First-principles data

| Formula | Space group | Case | Theory | Remark | Result |
|---|---|---|---|---|---|
| Ag3Cu4 | No. 166 | (11-20)-oriented surface, 5.5 Å film | r2SCAN | - | theoretical electronic band gap 0.00 eV |
| In6Al2N5P3 | No. 1 | Ge_Al center (next to 1 N), 1 in 4 | HSE06 | - | N(E) within ~0.4 eV of EF 0.076 states/eV per atom |
| GaAl3As2PBi | No. 8 | - | HSE06 | - | theoretical electronic band gap 0.81 eV |
| La2Ni3AgSi4 | P-4m2 | - | PBEsol | - | N(E) within ~0.4 eV of EF 0.529 states/eV per atom |
| ordered Ta0.2Nb0.8C | No. 166 | neutral V_Nb center (site 1 of 2), 40-atom cell, from the pure elements | r2SCAN | - | E_f 4.43 eV |
| AlB2 | P6/mmm | (10-11) surface, 6.1 Å film | PBEsol | - | E_vac − EF 4.56 eV |
| CuInGa3 | P21/m | (010) surface, 7.8 Å film | r2SCAN | - | N(E) within ~0.2 eV of EF 0.356 states/eV per atom |
| NbMo3C2N2 | P-6m2 | neutral Nb-on-Mo antisite (next to 3 C and 3 N), 32-atom cell, from the pure elements | HSE06 | doubtful: it includes the strain energy of another functional's geometry | E_f -1.11 eV |
| ScZrPtPd | F-43m | (110) surface, 7.0 Å film | r2SCAN | - | N(E) within ~0.2 eV of EF 0.600 states/eV per atom |
| TlIn3ZrTe4 | P-1 | - | r2SCAN | doubtful: the gap is so narrow that the bands may be inverted | conduction-band effective mass 0.47 m_e |
| Cr2Ir3B5 | No. 44 | neutral V_Ir center (4-fold site), 50-atom cell, from the pure elements | HSE06 | doubtful: it includes the strain energy of another functional's geometry | E_f 3.93 eV |
| Ti6FeIn2 | No. 189 | neutral Ti_i center, 27-atom cell | r2SCAN | - | N(E) within ~0.4 eV of EF 1.049 states/eV per atom |
| BaNi3 | No. 166 | (11-20)-oriented surface, 4.1 Å film | r2SCAN | - | net magnetization 0.48 Bohr magnetons per atom |
| Ta3Nb3AsP5 | P1 | - | HSE12 | - | theoretical HOMO-LUMO energy gap ΔEHL 0.000 eV |
| CaSnN2 | No. 166 | - | PBEsol | - | elastic stiffness constant C44 89.32 GPa; Poisson's ratio (Voigt–Reuss–Hill average) 0.236; isotropic aggregate VP 6.888 km s⁻¹; transverse wave speed cT in a polycrystalline solid 4.046 km s⁻¹; θD^el 568.0 K |
| KInP | No. 12 | - | HSE06 | - | theoretical largest gap near EF 1.143 eV; theoretical HOMO-LUMO energy gap ΔEHL 1.143 eV |
| ordered Sn0.125Ge0.625Si0.25 | No. 82 | - | LDA | - | enthalpy of formation 0.03 eV atom⁻¹ |
| Rh4CoNi5 | No. 12 | - | r2SCAN | - | enthalpy of formation 0.01 eV atom⁻¹ |
| Cs2SnHgBr6 | No. 148 | (10-10)-oriented surface, 9.2 Å film | HISS | doubtful: the cells may differ in a second way, such as a distortion that only some of them made, so their differences needn't come from the stated change | theoretical smallest valence-to-conduction band gap at the same k-point 3.480 eV |
| Ba2SnGe | P21/m | neutral Ge vacancy, 32-atom cell, from the pure elements | HSE06 | doubtful: it includes the strain energy of another functional's geometry | E_f 1.57 eV |
| CoCu5Sn6 | No. 148 | Mn_Cu center (site 1 of 3), 1 in 20 | HSE06 | doubtful: the cell isn't fully relaxed | N(E) within ~0.4 eV of EF 0.308 states/eV per atom; spin polarization near the Fermi level -6.23 %; total magnetization of the cell 10.6 Bohr magnetons; highest spin moment of any atom 4.073 Bohr magnetons |
| Sr2HfSnO6 | No. 87 | - | HSE06@PBE | - | theoretical largest gap near EF 5.923 eV; theoretical HOMO-LUMO energy gap ΔEHL 5.923 eV |
| Al8P5BiAs2 | No. 6 | - | GFN1-xTB (tight binding) | - | highest phonon frequency at q = 0 for the cell used in the calculation 386.7 cm⁻¹ |
| FrGaP | No. 71 | Si_P center, 10% Si | HSE06 | - | N(E) within ~0.4 eV of EF 0.149 states/eV per atom |
| Sn3Se4 | C2/m | (001) surface, 18.6 Å film | HSE06 | - | theoretical electronic band gap 0.00 eV |
| Co2Pt2NiAl | - | film, in (010) orientation,, about 7 Å thick (on the ordered crystal's own axes), with Cu for the outermost Al | HSE06 | doubtful | E_vac − EF 4.44 eV |
| CaAg3Ga3 | P21/m | - | HSE06 | doubtful: it includes the strain energy of another functional's geometry | enthalpy of formation -0.21 eV atom⁻¹ |
| PtCoO2 | No. 166 | Te_Co center, 1 in 7 | PBEsol | - | ΔE_sub 4.42 eV |
| MgY2Ni9 | No. 160 | - | PBEsol | - | atomic volume 13.3 Å^3/atom |
| CsKO | No. 12 | neutral K_i center, 36-atom cell | PBEsol | doubtful: the moment doesn't fit the electron count, so bands are partly filled on this k-mesh | total magnetization of the cell 0.750 Bohr magnetons; highest spin moment of any atom 0.013 Bohr magnetons |
| FePtNi2 | No. 123 | Al_Ni center, 1 in 16 | PET-OMat-S (machine-learned potential) | - | ΔE_sub -1.23 eV |
| PtCuGa4 | No. 123 | (101)-oriented surface, 10.1 Å film | HISS+SOC | doubtful: it includes the strain energy of another functional's geometry | γ_surf 1.06 J/m2 |